When the L12 Ir3Sc (111) surface (9.0 Å thick) is calculated with PBE, the D(E) averaged from about 0.2 eV below to about 0.2 eV above EF is 0.988 states/eV per atom.

We ran PBEsol on a film with its surfaces parallel to the (110) planes of molybdenum (Mo) (approximately 9 Å thick) and found that its D(E) averaged from about 0.2 eV below to about 0.2 eV above EF is 0.968 states/eV per atom.

We ran PBE on the O4TiV (010) surface (space group Cmmm, no. 65) (9.9 Å thick) and found that its D(E) averaged from about 0.2 eV below to about 0.2 eV above EF is 0.350 states/eV per atom, its spin polarisation near the Fermi level is 99.92 % and its largest on-site spin moment is 1.035 Bohr magnetons.

We ran PBEsol on a (100)-oriented surface of cuprostibite (dicopper antimonide) (7.9 Å thick) and found that its D(E) averaged from about 0.2 eV below to about 0.2 eV above EF is 0.366 states/eV per atom.

When the Mo2W3 (001) surface (space group C2/m, no. 12) (14.9 Å thick) is calculated with PBEsol, the D(E) averaged from about 0.2 eV below to about 0.2 eV above EF is 0.671 states/eV per atom.

We ran PBE on the NiPd (001) surface (space group Pmmn, no. 59) (16.2 Å thick) and found that its D(E) averaged from about 0.2 eV below to about 0.2 eV above EF is 1.690 states/eV per atom, its spin polarisation near the Fermi level is -79.93 % and its largest on-site spin moment is 0.876 Bohr magnetons.

When a nanosheet of palladium dibromide (PdBr2) (space group R-3m, no. 166) (3L) is calculated with LDA (VWN), the D(E) averaged from about 0.2 eV below to about 0.2 eV above EF is 1.724 states/eV per atom.

We ran PBEsol on HfMoN2 (space group P-6m2, no. 187) and found that its D(E) averaged from about 0.2 eV below to about 0.2 eV above EF is 0.432 states/eV per atom and its Fermi velocity averaged over the Fermi surface is 4.751 10⁵ m/s.

When a (110) film of FeRh (about 10 Å thick) is calculated with PBE, the D(E) averaged from about 0.2 eV below to about 0.2 eV above EF is 0.820 states/eV per atom, the spin polarisation near the Fermi level is -63.86 % and the largest on-site spin moment is 3.233 Bohr magnetons.

We ran PBE on the (001) surface of δ′-Ti2N (space group I41/amd) (6.6 Å film) and found that its D(E) averaged from about 0.2 eV below to about 0.2 eV above EF is 0.734 states/eV per atom.

We ran r2SCAN+rVV10 on L10 NiZn and found that its D(E) averaged from about 0.2 eV below to about 0.2 eV above EF is 0.284 states/eV per atom and its Fermi velocity averaged over the Fermi surface is 7.407 10⁵ m/s.

We ran PBEsol on MnP-type nickel monosilicide and found that its D(E) averaged from about 0.2 eV below to about 0.2 eV above EF is 0.284 states/eV per atom.

We ran PBEsol on the rock-salt zirconium mononitride (001) surface (space group Fm-3m, no. 225) (6.9 Å thick) and found that its D(E) averaged from about 0.2 eV below to about 0.2 eV above EF is 0.312 states/eV per atom.

We ran LDA on a film with its surfaces parallel to the (101) planes of titanium diantimonide (TiSb2) (thickness ≈ 11 Å, Pb substituted for the outermost Sb) and found that its D(E) averaged from about 0.2 eV below to about 0.2 eV above EF is 0.670 states/eV per atom.

When the NbO4Ti (100) surface (space group I-4m2, no. 119) (3.9 Å thick) is calculated with WC, the D(E) averaged from about 0.2 eV below to about 0.2 eV above EF is 0.415 states/eV per atom and the largest on-site spin moment is 0.000 Bohr magnetons.

We ran PBEsol on AgMg3 (space group P63/mmc) and found that its D(E) averaged from about 0.2 eV below to about 0.2 eV above EF is 0.324 states/eV per atom.

We ran PBE on the MoW2 (100) surface (space group C2/m, no. 12) (19.1 Å thick) and found that its D(E) averaged from about 0.2 eV below to about 0.2 eV above EF is 0.748 states/eV per atom.

When a film with its surfaces parallel to the (100) planes of cobalt monophosphide (CoP) (approximately 8 Å thick) is calculated with PBEsol, the D(E) averaged from about 0.2 eV below to about 0.2 eV above EF is 0.649 states/eV per atom.

We ran PBE on the GeNi2Si (010) surface (space group Pmc2_1, no. 26) (11.5 Å thick) and found that its D(E) averaged from about 0.2 eV below to about 0.2 eV above EF is 0.515 states/eV per atom.

We ran PBE on the Heusler FeRu2Si (110) surface (6.3 Å thick) and found that its D(E) averaged from about 0.2 eV below to about 0.2 eV above EF is 0.960 states/eV per atom, its spin polarisation near the Fermi level is 6.17 % and its largest on-site spin moment is 3.011 Bohr magnetons.

When the alpha-titanium (11-20) surface (7.3 Å thick) is calculated with PBE (remark: doubtful), the D(E) averaged from about 0.2 eV below to about 0.2 eV above EF is 1.127 states/eV per atom.

When orthorhombic copper germanium selenide (space group Imm2, no. 44) is calculated with PBE, the D(E) averaged from about 0.2 eV below to about 0.2 eV above EF is 0.173 states/eV per atom.

When a (100) film of CoCu4 (about 7 Å thick ({211} on the underlying cubic axes), with Ag for the outermost Cu) is calculated with PBEsol, the D(E) averaged from about 0.2 eV below to about 0.2 eV above EF is 0.855 states/eV per atom, the spin polarisation near the Fermi level is -55.54 % and the largest on-site spin moment is 1.559 Bohr magnetons.

We ran LDA on the alpha-iron (110) surface (5.9 Å thick) and found that its D(E) averaged from about 0.2 eV below to about 0.2 eV above EF is 1.183 states/eV per atom, its spin polarisation near the Fermi level is -18.71 % and its largest on-site spin moment is 2.594 Bohr magnetons.